Simulation summary

MgGeAs2 (I-42d) by r2SCAN -> elastic constant C$_{11}$ 92.3 GPa, elastic constant C$_{12}$ 43.6 GPa, elastic constant C$_{13}$ 48.5 GPa, elastic constant C$_{33}$ 74.0 GPa, elastic constant C$_{44}$ 42.0 GPa, elastic constant C$_{66}$ 34.7 GPa
YAsS$_3$ (No. 40) by r2SCAN+rVV10 and r2SCAN -> elastic constant C$_{11}$ 76.3 GPa, elastic constant C$_{12}$ 18.6 GPa, elastic constant C$_{13}$ 13.7 GPa, elastic constant C$_{22}$ 41.3 GPa, elastic constant C$_{23}$ 25.3 GPa, elastic constant C$_{33}$ 20.8 GPa